DFT results

BN adsorbed on Si-terminated tetragonal MoSi2(112)
functional: rev-vdW-DF2
nearest-neighbour B_ads–Si_surf distance: 2.06 Å
nearest-neighbour B_ads–Mo_surf distance: 2.31 Å
nearest-neighbour N_ads–Si_surf distance: 1.72 Å
nearest-neighbour N_ads–Mo_surf distance: 2.32 Å
d(B–N) in the adsorbate: 1.40 Å